- ZrFeSb (10-10) surface (P6$_{3}$mc), 11.2-Å-thick slab: DFT (LDA) near-Fermi-level density of states (DOS, window half-width ≈ 0.2 eV) 0.955 states/eV per atom, spin polarisation in the vicinity of the Fermi level -55.34 %, largest single-site spin moment (m$_{max}$) 2.755 μ_B
- AgZn$_{2}$GaO$_{4}$ (I-42m): DFT-PBEsol lowest zone-center optical phonon frequency (negative if imaginary) 56.14 1/cm
- beta-WB (100) surface (Cmcm), 9.5-Å-thick slab: DFT-PBEsol E$_{surf}$ 4.0 J/m^2
- VMoSi, slab cut parallel to the (10-10) plane, thickness t ≈ 12 Å (ordered-cell indices): DFT-HSE06 workfunction 4.6 eV